Simulation summary

ordered AuIn1.5Ga0.5 (P-4m2) by r2SCAN → mean atomic volume 23 Å³/atom
TlIn3S3 (thallium indium sulfide) (Pnnm) by r²SCAN+rVV10 → K0 37 GPa
Ag3AsSe4 (Pmn21), (120)-oriented surface by r²SCAN+rVV10 (remark: perhaps lowered by a distortion) → γ_surf 0.3 J/m2
FeTaO4 (iron tantalum oxide) (P21/c) by r²SCAN+U → maximum atomic magnetic moment μ_max 4.01 μ_B, magnetization 0.00 T, energetic preference for ferromagnetism over the lowest-lying alternative ordering -92 meV per magnetic atom; vs measured: FeTaO4 (P42/mnm): ordered moment = 2.96 μB (for Fe, 77 K)
Ga2ZnSiSb4 (I-42m), temperature: 600, bands: hse06, carriers: electrons, doping: 19 by strained cells' levels (r²SCAN, without spin-orbit coupling) → deformation potential constant E1 for electrons 4.1 eV
intermetallic LaRu2Be6 (Cmmm) by PBEsol → mean atomic volume 12 Å³/atom
Cu2Ge2AsP3 (Pmn21) by r2SCAN → root mean square Fermi velocity 5.28 10⁵ m/s, a-axis plasma energy ħω_p 4.45 eV, intraband plasma frequency for b-axis polarisation 3.23 eV, unscreened plasma frequency along c 3.26 eV
GeF4 (I4/mmm), temperature: 300 by r²SCAN+rVV10 → c-axis lattice thermal conductivity at room temperature from the Boltzmann transport equation with r2SCAN 1.50 W m⁻¹ K⁻¹
V12Al3C8 (vanadium aluminum carbide) (P63/mcm) by r2SCAN → mean atomic volume 11 Å³/atom
Sc8N7 (scandium nitride) (Fm-3m) by PBEsol → shear modulus G 146 GPa, E-modulus 350 GPa
PON (P41), (100)-oriented surface by r2SCAN → γ_surf 1.4 J/m2
Mg3MnO4 (magnesium manganese oxide) (Cmmm), temperature: 300 by r²SCAN+U (remark: without scattering by spins) → lattice thermal conductivity along the most conductive direction at room temperature (BTE, r2SCAN+U) 22.07 W m⁻¹ K⁻¹, r2SCAN+U BTE mean phonon thermal conductivity at room temperature neglecting phonon-isotope scattering 20.02 W m⁻¹ K⁻¹, κph,a (300 K, r2SCAN+U BTE) 17.02 W m⁻¹ K⁻¹, lattice thermal conductivity along the b axis at room temperature (BTE, r2SCAN+U) 19.05 W m⁻¹ K⁻¹, c-axis lattice thermal conductivity at room temperature from the Boltzmann transport equation with r2SCAN+U 22.07 W m⁻¹ K⁻¹